Simulation summary

AlFe4VSi2 (space group R-3m), ε_biax = -2.25% in the (10-10) plane, all other strains zero by DFT (PBEsol) => theoretical band gap Eg 0.23 eV